{"formula": "C₁₉H₁₃ClO", "sg": "No. 7", "xc": "r2SCAN+rVV10 shifted to the HSE06 gap", "energy at which direct absorption first reaches 1 per micrometre [eV]": 2.87, "computed absorption edge offset above Eg [eV]": 0.02, "energy at which direct absorption first reaches 10 per micrometre [eV]": 2.87, "coefficient of direct absorption for 589 nm light [per μm]": 0.00, "ideal solar cell efficiency η (thickness L = 0.5 μm, direct absorption) [%]": 6.2}